{"compound": "Ta4SiTe4", "space_group": "No. 55", "method": "r2SCAN+rVV10", "permittivity at 633 nm (ε1)": 5.8, "permittivity at 633 nm (ε2)": 14}
{"compound": "BaH2At", "space_group": "No. 69", "method": "r2SCAN+rVV10", "energy of formation [eV/atom]": -0.97}
{"compound": "BaBiAtO6", "space_group": "No. 149", "method": "r2SCAN shifted to the HSE06 gap + spin-orbit coupling", "onset of direct absorption at 1 per μm [eV]": 2.97, "calculated onset above band gap [eV]": 0.05, "onset of direct absorption at 10 per μm [eV]": 3.10, "direct absorption at 589 nm [per μm]": 0.00, "efficiency of an ideal solar cell 0.5 μm thick by direct absorption [%]": 4.8}
{"compound": "CaAgTl", "space_group": "No. 187", "method": "r²SCAN", "states at Fermi level with spin-orbit coupling [per eV per atom]": 0.46}